When Si-Si bond cleavage in Si(SiH3)F2-SiH3 (a cluster model of silicon) by HCl in aqueous solution (3 additional explicit water molecules, 1 M preassociated etchant, associative pathway) is calculated with ωB97M-V/C-PCM//B3LYP-D4 (remark: this method missed its lab check; in ωB97M-V/SMD it lies below a neighboring minimum, so is no barrier from that side), the ΔG at 25 °C from the separated reactants to the first transition state (Si–Cl bond formation with hydrogen transfer) is 25.6 kJ/mol.
We ran transition-state theory on r2SCAN+rVV10 on the reaction Ru(tmm)(CO)3 → Ru(tmm)(CO)2* + CO* (Ru(tmm)(CO)3 = tricarbonyl(trimethylenemethane)ruthenium) at a full inhibitor layer of ethanol (bound by EtOH → C2H5O* + ½ H2; 5.7 per nm²) on clean Ru(0001) (cell footprint 1.57 nm², gas pressure set to 10 Pa) (remark: not checked against measurements; from a constrained structure, not a true saddle; the inhibitors move aside, over an unknown barrier; the top may be a constrained point on the way into the layer; with estimated vibrations) and found that its log10(r_net / s⁻¹) per site at 150 °C, competing reactions neglected is -20.2, its log10(r_net / s⁻¹) per site at 250 °C, competing reactions neglected is -16.5 and its log10(r_net / s⁻¹) per site at 350 °C, competing reactions neglected is -14.0.
When a supported Ag_5 cluster on bare c-TaN(100) with a distorted substrate (lowest-energy non-flat-lying structure) is calculated with PBEsol (remark: a soft, vacancy-free slab, unlike the real crystal), the d_min(Ag-Ag) in the cluster is 2.68 angstrom, the shortest adsorbate–N(surface) distance is 2.43 angstrom, the qB(cluster) is -0.50 e, the sum of the Hirshfeld spin moments of the cluster atoms is 0.0 Bohr magnetons and the adhesion energy relative to the free cluster frozen in its supported geometry (positive = bound) is 5.05 eV.
We ran DD-RSH-CAM on C at an interstitial site in beta-gallium sesquioxide and found that its C–O nearest-neighbour bond length for charge +4 is 1.23 angstrom, its C–O nearest-neighbour bond length for charge +2 is 1.24 angstrom and its C–O nearest-neighbour bond length for charge 0 is 1.24 angstrom.
When the gas-phase reaction Mg(acac)2(NMe3) → Mg(acac)2 + NMe3 (acac: acetylacetonato) is calculated with a collision-limit estimate on r2SCAN-D4//PBE0-D3(BJ) (remark: not checked against measurements; at the collision or kT/h limit), the common logarithm of an upper bound on the high-pressure-limit rate constant in s⁻¹ at 400 °C is 13.1.
We ran PBEsol (partly with r2SCAN force constants) + T-matrix and Boltzmann transport on Ga on a lattice site in cubic diamond (carbon) (N_defect = 1e20 cm^-3, charge state -1, free-carrier scattering omitted) (remark: the same calculation in r2SCAN missed its lab check on dopants that give free carriers) and found that its average phonon-defect scattering rate at 4 THz due to force-constant changes only is 0.10 ns⁻¹, its average phonon-defect scattering rate at 6 THz due to force-constant changes only is 0.53 ns⁻¹, its average phonon-defect scattering rate at 8 THz due to force-constant changes only is 1.9 ns⁻¹, its average phonon-defect scattering rate at 12 THz due to force-constant changes only is 16 ns⁻¹, its average phonon-defect scattering rate at 16 THz due to force-constant changes only is 120 ns⁻¹ and its average phonon-defect scattering rate at 24 THz due to force-constant changes only is 71 ns⁻¹.
When O_i in a-Ga-Zn-O (Ga:Zn = 1:5) (where at net charge 0 the defect is a peroxide dumbbell, its two O ends bound to Zn at 2.01/2.05/2.08 Å and 2.00/2.14 Å respectively) is calculated with DD-PBE0 (remark: a learned potential made the glass; not checked against measurements, and a related check on crystals missed; a single hole may be bound too weakly; one site in one model; a lower form of another sort isn't counted), the charge-state transition level (0/-) under the CBM is 0.88 eV and the charge-state transition level (0/-) referenced to the VBM is 2.75 eV.
When F bound to the Sc vacancy in scandium trialuminide (space group Pm-3m) (Sc vacancy creation plus F insertion beside 3 Al, chemical potentials set by F2 gas and pure scandium) is calculated with RPBE on rescaled r2SCAN geometries (remark: not checked against measurements), the E_sol (no ZPE) is -0.34 eV and the solution energy with zero-point vibrational energy (ZPVE) evaluated at the r2SCAN level is -0.32 eV.